DFT results

compound, space group, system, theory, density of states within about 0.4 eV of the Fermi energy [states/eV per atom]
Mg14InSn, P4/mmm, "Ag substituting for Mg (site 2 of 5), 1 in 28", GAM, 0.391
In3Te4, R-3m, "point defect Zr_In (site 2 of 2), 1 in 12", r2SCAN+rVV10, 0.267